Computed values

Calculations on the reaction Al(Me-amd)(CH3)* → Al(Me-amd)* + CH3* on Al/Cu-terminated η2-CuAl(001) (axes b < c < a) (Me-amd: N,N'-dimethylacetamidinate) with harmonic transition-state theory on r2SCAN+rVV10//rev-vdW-DF2 (remark: the same calculation in rev-vdW-DF2 missed its lab check on barriers) yield a log10 k<sub>f</sub>(200 °C) in s⁻¹ of -3.6, a log10 k<sub>f</sub>(300 °C) in s⁻¹ of -0.1, a log10 k<sub>f</sub>(400 °C) in s⁻¹ of 2.3 and a log10 of the reverse rate constant in s⁻¹ at 300 °C, per site at unit coverages of 7.9.
Calculations on the reaction Sb(CH3)3(g) → Sb(CH3)2* + CH3* (dissociative adsorption) at two atoms of one trimer (bare As and bare As) on InAs (111)B (clean, 2x2 reconstruction) (cell cross-section 1.92 nm² parallel to the surface) with rev-vdW-DF2//r2SCAN+rVV10 (remark: not checked against measurements; other bonds change too) yield a reaction energy from separated reactants to product of 0.19 eV.
Calculations on the reaction SiH2Cl2* → SiH2Cl* + Cl* on Ni-terminated δ-Ni2Si(100) (axes b < a < c) precovered with 5.7 Cl per nm² (1.05 nm² cell) with r2SCAN+rVV10//rev-vdW-DF2 (remark: the same calculation in rev-vdW-DF2 missed its lab check on clean surfaces' barriers; the layer rearranges into a higher form than its reference, and a lower one may exist; the barrier may be too high, as the path starts above the reactants' lowest state) yield a reaction barrier measured from the adsorbed reactant of 0.83 eV.
With ωB97M-V//ωB97X-D3(BJ), we obtain for the gas-phase dissociative ionization e⁻ + LaCl2(NEt2) → LaCl(NEt2)⁺ (rearranged) + Cl + 2 e⁻ (remark: not checked against measurements) a thermochemical threshold E<sub>th</sub>(0 K) of 10.36 eV.
With optB86b-vdW on r2SCAN geometries, we obtain for Cu diffusion by exchange with a vacancy in TaN (space group P-62m, hexagonal) (substitutional on the Ta site, paired with V_Ta) (remark: the same calculation in r2SCAN missed its lab check; may not be converged with the cell's size) an activation energy of diffusion at a fixed vacancy concentration of 3.88 eV.
Calculations on a substitutional Sc impurity at the Si site (Sc<sub>Si</sub>) in sinoite (Si<sub>2</sub>N<sub>2</sub>O) (charge 0, spin 1/2, about C1 symmetry, nucleus: Si with 1 O at 1.61 Å and 3 N at 1.71 to 1.75 Å, 1.75 Å from the atom with the most spin) with DFT-HSE06 (remark: the isotropic part lacks core polarization) yield a ²⁹Si principal hyperfine coupling constant (smallest in magnitude) of 26.8 MHz, a middle principal silicon-29 HFC value by magnitude of 27.0 MHz and a silicon-29 hyperfine interaction along the principal axis of strongest coupling of 27.5 MHz.
With RPBE on r2SCAN+rVV10 geometries, we obtain for a slab of hexagonal wurtzite Al<sub>0.67</sub>Sc<sub>0.33</sub>N(0001) in contact on both sides with the (0001) surface of short-circuited ruthenium electrodes (10 cation planes across the film, ordered cation sublattice with zigzag chains of the minority species, film's in-plane lattice imposed on hcp Ru, abrupt interfaces and a single domain assumed) (remark: the same calculation in r2SCAN+rVV10 missed its lab check; includes any change in the interface's bonding) a change in electron Schottky barrier height on polarization reversal (P away from minus toward the electrode) of -0.32 eV.
Calculations on an O atom (bonded to 1 Ga and 2 Zn; 3.21 Å from the defect) (the lower in coupling of 2 such) at two interstitial H from a split H2 (charge 0; as one H on metal and a hydroxyl; the metals nearest to either H are Zn at 1.7 Å, Zn at 1.7 Å, Zn at 2.3 Å, Ga at 2.4 Å and Ga at 2.6 Å) in InGaZnO<sub>4</sub> in a low-density amorphous state at 5.53 g/cm³ with LAK on r2SCAN geometries (remark: such values missed their lab check; a learned potential made the glass) yield a ¹⁷O quadrupolar coupling constant C_Q of 3.23 MHz.
Calculations on the aqueous reaction step CH<sub>3</sub>C(O)OOH + Si(OH)<sub>3</sub>(Si(GeH<sub>3</sub>)(SiH<sub>3</sub>)<sub>2</sub>) → CH<sub>3</sub>COOH + Si(OH)<sub>3</sub>(OSi(GeH<sub>3</sub>)(SiH<sub>3</sub>)<sub>2</sub>) (purely implicit solvation in pure water, undissociated molecules at 1 M) with ωB97M-V/SMD//B3LYP-D4 (remark: checked against only a few measurements) yield a Gibbs free energy change for the reaction at 25 °C of -516.2 kJ mol⁻¹ and an electronic energy of reaction of -521.1 kJ mol⁻¹.
With DFT-HSE06, we obtain for a substitutional Sn impurity at the Si site complexed with a Li interstitial defect (Sn<sub>Si</sub>–Li<sub>i</sub>) in alpha-quartz SiO<sub>2</sub> (space group P3<sub>2</sub>21, trigonal) (charge-state-specific ground-state geometry) (remark: the supercell may bias an open shell's anisotropy; it may have changed its form; not checked against measurements) a change in defect formation energy at +2% biaxial strain in the (001) plane for charge state 0 of -373 meV.
Calculations on a substitutional Gd impurity at the Pb site (Gd<sub>Pb</sub>) in orthorhombic PbZrO<sub>3</sub> (at the 4h Wyckoff position, 8-fold O coordination averaging 2.73 Å, pure elements as reservoirs) with rev-vdW-DF2 with HSE06 band edges (remark: the guest's 4f shell is frozen; not checked against measurements) yield a defect formation energy at mid-gap of -5.37 eV and a preferred defect charge q with the electron chemical potential at mid-gap of 1 e.
With DD-PBE0 on HSE06 geometries, we obtain for a substitutional N impurity at the O site complexed with a substitutional Y impurity at the Al site (N<sub>O</sub>–Y<sub>Al</sub>) in α-Al<sub>2</sub>O<sub>3</sub> (charge 0, spin 1/2, about C1 symmetry, nucleus: O with 4 Al at 1.86 to 1.97 Å, 2.62 Å from the atom with the most spin) a ¹⁷O isotropic hyperfine coupling constant of -9.79 MHz, a uniaxial hyperfine constant b of the oxygen-17 nucleus (A∥ = a + 2b) of -5.44 MHz, an eQV_zz/h at the ¹⁷O nucleus of 2.45 MHz and a Voronoi atomic spin population ρ of 0.029 electrons.
With DFT-r2SCAN, we obtain for a Ga atom (bonded to 4 O at 1.82 to 1.84 Å) in amorphous InGaO_x (In/Ga = 1/2) (quenched sample no. 8, free of defects) (remark: such values missed their lab check; a learned potential made the glass) a ⁷¹Ga quadrupolar coupling constant C_Q of -8.9 MHz and a quadrupolar asymmetry of 0.71.
Calculations on the reaction Rh(acac)(cod)* → Rh(cyclo[CH2CH2CHCHCH2CHCHCH])(acac)* + H* on Rh(111) precovered with 4.5 C2H5 per nm² (1.57 nm² cell, acac: acetylacetonate, cod: 1,5-cyclooctadiene) with harmonic transition-state theory on rev-vdW-DF2 (remark: this method missed its lab check on clean surfaces' barriers; may be too fast, as any rise to the separated fragments isn't counted) yield a log10 k<sub>f</sub>(200 °C) in s⁻¹ of 5.4, a log10 k<sub>f</sub>(300 °C) in s⁻¹ of 6.6 and a log10 k<sub>f</sub>(400 °C) in s⁻¹ of 7.6.
With HSE06 on r2SCAN geometries, we obtain for an O atom (bonded to 2 Ga and 1 Zn at 1.83 to 1.96 Å) in amorphous GaZnO_x (Ga/Zn = 1/1) (quenched sample no. 3, free of defects) (remark: such values missed their lab check; a learned potential made the glass) a ¹⁷O quadrupolar coupling constant C_Q of 5.55 MHz.
Calculations on in-diffusion of F at Ru/Si-terminated CsCl-structured RuSi(110) (the most weakly bound atom of an adsorbed layer of 5.5 F atoms/nm² (4 per cell), with the others left on the surface, from its most stable site on the surface to that 2.15 to 4.3 Å deep) with RPBE on rescaled rev-vdW-DF2 geometries (remark: not checked against measurements; metastable, as a structure with another adatom moved lies lower; a lower route may have been missed; a lower minimum on the outer side makes the barrier from there higher; the saddle leads to a state with a displaced host atom; the saddle leads to a state with another adatom moved) yield a ZPE-uncorrected overall barrier of 4.79 eV.
With LAK on r2SCAN geometries, we obtain for an O atom (bonded to 2 In and 2 Zn; 3.55 Å from the defect) at an O vacancy holding two H (charge +2; as one H on metal and a hydroxyl; the missing O was bonded to 1 In and 3 Zn; nearest metals Zn at 1.7 Å, In at 1.9 Å, Zn at 2.2 Å, Zn at 2.7 Å and In at 3.3 Å) in amorphous InZnO_x (In/Zn = 1/2) (remark: such values missed their lab check; a learned potential made the glass) a ¹⁷O quadrupolar coupling constant C_Q of 2.93 MHz.
Calculations on an ordered monolayer of the carboxylic acid C12H24O2 (R-COOH → RCOO* + ½ H2, R = undecyl) on clean Ta(110) single-crystal surface (Γ = 5.21 molecules nm⁻², 2/cell) with rev-vdW-DF2 (remark: not checked against measurements; a carboxylate has bent over, and binds through its carbon too) yield a monolayer formation energy per molecule from the uncoated substrate and the vapor (negative values favorable) of -3.99 eV and a monolayer formation energy per unit area from the uncoated surface and the gas (negative if favourable) of -20.8 eV/nm².
Calculations on an In atom (bonded to 6 O; 3.59 Å from the defect) at interstitial H (charge -1; as H on metal; nearest metals Zn at 1.7 Å, Zn at 1.8 Å, Zn at 1.9 Å, Zn at 2.4 Å and Ga at 3.1 Å) in amorphous In-Ga-Zn-O (In:Ga:Zn = 1:3:6) with DFT-r2SCAN (remark: not checked against measurements; a learned potential made the glass; usually not the lowest form at this charge; includes a lasting rearrangement of the glass; without the cell's charged background, about 0.2 eV higher per unit of positive charge; with the core hole its sign may differ) yield an initial-state indium 1s core-electron binding energy minus its mean value in the film without defects of -0.26 eV and an initial-state In 1s core-level binding energy shift relative to the same atom in the defect-free structure of 0.17 eV.
Calculations on Si<sub>3</sub>Ge in the P-4m2 structure with 6.25% substitution of Ge by Zn (7.5×10²⁰ cm⁻³) (non-SOC calculation, ordered alloy host at its undoped r2SCAN lattice constants, periodic neutral impurity array) with HSE06 on r2SCAN geometries (remark: this method missed its lab check) yield a computed host band gap change from the same number of free holes alone (jellium countercharge, no dopant atoms) of -0.019 eV, a conductivity effective mass of the undoped host with an equal hole concentration in jellium of 0.371 m_0 and a bare plasma frequency ω<sub>p</sub> of the pristine host at equal hole density in a uniform neutralising background of 2.37 eV.
Calculations on a gallium dangling bond back-bonded to three N atoms with an F atom added, near the interface of SiO<sub>2</sub> on the polar faces of Al<sub>0.25</sub>Ga<sub>0.75</sub>N (interface 1: metal-face Al<sub>0.25</sub>Ga<sub>0.75</sub>N(0001)/SiO<sub>2</sub>, 0.6 Å into Al<sub>0.25</sub>Ga<sub>0.75</sub>N) with DFT-HSE06 (remark: one site in one model; the site was built around H, so may be tight; a lower structure may be missing; the passivant also bonds to other atoms; not checked against measurements) yield a F binding energy (positive if bound) relative to interstitial F 4.8 Å into Al<sub>0.25</sub>Ga<sub>0.75</sub>N, Fermi level at the Al<sub>0.25</sub>Ga<sub>0.75</sub>N VBM of 3.32 eV.
Calculations on a substitutional B impurity at the Ga site complexed with a vacant N site (B<sub>Ga</sub>–Vac<sub>N</sub>) in GaN (charge +1, C3v symmetry, local vibrational mode: the 5th highest of 5, 2-fold degenerate, in a phonon gap) with DFT-r2SCAN yield a fraction of the mode's kinetic energy on an N atom 1.53 Å from the defect's B (largest fraction among 3 such atoms) of 0.21, a proportion of the vibrational mode's kinetic energy carried by an N neighbour 1.53 Å away from the B of the defect (2nd greatest share of 3 such neighbours) of 0.21, a proportion of the vibrational mode's kinetic energy carried by an N neighbour 1.53 Å away from the B of the defect (3rd greatest share of 3 such neighbours) of 0.20 and a fraction of the mode's kinetic energy localized on the defect's B atom of 0.19.
Calculations on the ALD surface step HI* + O* → OH* + I* on Mo(110) with 10.7 nm⁻² of preadsorbed O (1.12 nm² of surface per periodic cell) with r2SCAN+rVV10//rev-vdW-DF2 (remark: not checked against measurements; the layer has a lower arrangement that the search missed) yield a reaction energy relative to isolated adsorbed species, without coadsorbate interactions of -1.39 eV.
With DFT-r2SCAN, we obtain for one extra Ta atom in MoSi<sub>2</sub> (space group I4/mmm, tetragonal) (in a Mo site, the original Mo pushed off it) an atomic magnetic moment of tantalum of 0 μB, an Ω<sub>rel</sub> of 30.3 Å3, a nearest Ta–Si separation of 2.50 Å and a nearest Ta–Mo separation of 3.22 Å.